| crystal | space group | case | functional | remark | on-site force constant of Sr along the softest direction [eV/Å²] | middle eigenvalue of the on-site force-constant matrix of Sr [eV/Å²] | maximum principal value of the onsite force-constant tensor Φ<sub>ii</sub> of the strontium atom [eV/Å²] |
|---|---|---|---|---|---|---|---|
| beta-Si<sub>3</sub>N<sub>4</sub> | P6<sub>3</sub>/m | strontium incorporated on the silicon sublattice, q = -2, Sr displaced from the lattice site on relaxation, similar to a vacancy–interstitial complex | r2SCAN | - | 6.4 | 11.1 | 22.0 |
| ZnInGaO<sub>4</sub> | R3m | strontium incorporated on the indium sublattice, ordered model, q = -1 | HSE06 | its small supercell probably lowers the symmetry | 6.1 | 14.3 | 14.3 |